DFT results

trigonal Zn$_{2}$AgY$_{3}$Mg$_{3}$ (P31m, No. 157)
functional: HSE12
D(E) averaged from about 0.4 eV below to about 0.4 eV above E$_{F}$: 0.568 states/eV per atom

monoclinic Y$_{4}$PSe$_{2}$S (P2/m, No. 10), P-site As (As$_{P}$), 1 in 4
functional: hybrid DFT (HSE06)
D(E) averaged from about 0.4 eV below to about 0.4 eV above E$_{F}$: 0.316 states/eV per atom